PBE run on trigonal ordered Cs1.5K1.5As (space group P3m1, no. 156) finished: total magnetic moment per atom = 0.00 μ_B/atom
r²SCAN run on tetragonal ZnIn2SnN4 (space group P-42m, no. 111) finished: ρ = 6.71 g/cm3, energy above the lowest-energy combination of other phases = 22 meV/atom, cohesive energy Ec = 3.66 eV atom⁻¹
a learned potential run on tetragonal MgMn7O8 (space group P-42m, no. 111), pair: Mg Mn finished: minimum MLIP antisite pair formation energy (cells relaxed with the MLIP, not with DFT) = -0.01 eV, MLIP energy of the most stable alternative ordering relative to the crystal (smallest cells, or any cell if clearly below the crystal, relaxed with the MLIP but not DFT) = 0.0 meV/atom
r2SCAN+rVV10 run on trigonal CoTeI (space group P3m1, no. 156) finished: ρ = 6.67 g/cm3, energy above the lowest-energy combination of other phases = 104 meV/atom, cohesive energy Ec = 3.10 eV atom⁻¹